Formula & Symmetry & System & Method & Remark & Result \\
\hline
CuAl & C2/m & substitutional Co on the Cu site, Cu site, Wyckoff position 4i, nearest neighbor Al at 2.49 Å, β = 125° & RPBE & not checked against measurements & formation energy relative to that of Co's most stable site (extreme Cu-rich limit, where a native defect costs no energy) 0.05 eV; formation energy relative to that of Co's most stable site (extreme Al-rich limit, where a native defect costs no energy) 0.05 eV; formation energy relative to that of Co's most stable site (chemical potentials midway between their two extremes) 0.05 eV \\
Ni2Al3 & P-3m1 & Co on Al's site, the 1a Al site & GGA-PBEsol & not checked against measurements & formation energy relative to that of Co's most stable site (extreme Ni-rich limit, where a native defect costs no energy) 2.18 eV; formation energy relative to that of Co's most stable site (extreme Al-rich limit, where a native defect costs no energy) 3.56 eV; formation energy relative to that of Co's most stable site (chemical potentials midway between their two extremes) 2.80 eV \\
Al3Sc & Pm-3m & off-center Co on Sc's site & RPBE & not checked against measurements; it's magnetic in only some functionals & formation energy relative to that of Co's most stable site (extreme Al-rich limit, where a native defect costs no energy) 0.00 eV; formation energy relative to that of Co's most stable site (extreme Sc-rich limit, where a native defect costs no energy) 2.53 eV; formation energy relative to that of Co's most stable site (chemical potentials midway between their two extremes) 1.05 eV \\